{"formula": "MnP-type NiSi", "sg": "Pnma", "case": "dilute Pd solute", "xc": "DFT-r2SCAN", "heat of solution of Pd [eV]": -0.60, "heat of solution of Pd at saturation [eV]": 0.40, "change of volume by one atom of Pd [Å³]": 5.8}
{"formula": "HgAg2GeTe2S2", "sg": "C2, #5", "case": "B_{Ge} center", "xc": "the study of a defect (r2SCAN+rVV10, against HSE06's band edges)", "defect's formation energy in mid-gap, under the growth that favours it [eV]": 0.94}
{"formula": "intermetallic Ni3Pd(112)", "sg": "I4/mmm, #139", "xc": "DFT-r2SCAN", "surface energy [J/m²]": 1.78}
{"formula": "Ni2BiTe (nickel bismuth telluride)", "sg": "P-6m2, #187", "xc": "r2SCAN+rVV10", "volume [Å³ per atom]": 18.4}
{"formula": "TlPrTe4 (thallium praseodymium telluride)", "sg": "P4/nbm, #125", "xc": "DFT-r2SCAN", "formation energy [eV per atom]": -0.87}
{"formula": "Fe3CaSi4O12", "sg": "C2, #5", "xc": "r2SCAN+U", "largest atomic moment [μB]": 3.51, "magnetisation [T]": 0.00, "lead of parallel spins over the best other order [meV per magnetic atom]": -1}
{"formula": "ScCoC2 (scandium cobalt carbide)", "sg": "P4/nmm, #129", "xc": "DFT-r2SCAN", "calculated band gap [eV]": 0.00}
{"formula": "Ho5Sb4Se", "sg": "I4/m, #87", "xc": "r2SCAN+rVV10", "shear modulus [GPa]": 46, "Young's modulus [GPa]": 114}
{"formula": "intermetallic TiV2Mo", "sg": "Immm, #71", "xc": "r2SCAN+rVV10", "calculated band gap [eV]": 0.00}
{"formula": "HfTi2O6", "sg": "C2/m", "case": "(001) surface", "xc": "r2SCAN+U", "adsorption energy of H on an anion [eV]": 0.38}
{"formula": "YAlO3 (yttrium aluminum oxide)", "sg": "P6_3cm, #185", "case": "NSP calculation", "xc": "r2SCAN+rVV10", "formation energy [eV per atom]": -3.60, "experiment": "YAlO3 (perovskite, Pnma): formation enthalpy = -1813.4 kJ/mol, or -3.7589 eV/atom (298 K)"}
{"formula": "AgHg3Cd8Se12 (silver mercury cadmium selenide)", "sg": "P1, #1", "xc": "r2SCANh", "calculated band gap [eV]": 0.00}